C5H7ON3S·3H2O (space group P-1); QSGW with the vertex; fundamental gap from vertex-corrected quasiparticle self-consistent GW 6.17 eV; lowest direct QP bandgap (QSGW incl. vertex correction) 6.33 eV
Ni₂TiSi (space group Pnma, orthorhombic); DFT (r2SCAN); heat of formation -0.66 eV atom⁻¹
rutile SnO2 (space group P42/mnm), no spin; r2SCAN+U; mass density 6.90 g/cc; vs experiment: SnO2 (cassiterite, P42/mnm): density 6.95 g/cm³ (single crystal)
MgHg2CdSe4 (space group I-42m), interstitial Co; the study of a defect (r2SCAN+rVV10, against HSE06's band edges); defect formation energy for a midgap Fermi level, minimized over the allowed atomic chemical potentials 0.55 eV; formation energy of the interstitial with the Fermi level at midgap, referenced to the pure element 0.42 eV
NdNi₂Sn₂ (space group P4/nmm, tetragonal); DFT (r2SCAN); heat of formation -0.55 eV atom⁻¹
alpha-beryllium oxide; DFT (r2SCAN); heat of formation -2.98 eV atom⁻¹; vs experiment: formation enthalpy -599 kJ/mol, or -3.1 eV/atom (298 K)
FeB-type thorium monosilicide; r2SCAN+rVV10; net spin moment 0.00 μB/atom
FeAl₅ (space group I4/mcm, tetragonal); DFT (r2SCAN); lowest energy change on exchanging the positions of two dissimilar atoms 1.09 eV
Ti₃Al₅ (space group Pmmm, orthorhombic); DFT (r2SCAN); bulk modulus B0 118 GPa
SnIrSe (space group P2₁/c, monoclinic); the study of doping limits (r2SCAN+rVV10, against HSE06's band edges); n-type doping limit below the conduction band minimum -0.39 eV; E_pin(p-type) − E_VBM -0.35 eV
GdNi₂Ga (space group Pna2₁, orthorhombic); DFT (r2SCAN); mass density 8.95 g/cc; energy relative to the most stable decomposition products 12 meV atom⁻¹; cohesive energy per atom 4.55 eV atom⁻¹; total DOS at the Fermi energy 0.63 per eV per atom
PbGe7 (space group P-43m), (210) surface; DFT (LDA); specific surface energy 0.86 J m-2